TASK gives NO2 (Im-3) (at 4 GPa) a theoretical band gap of 3.45 eV.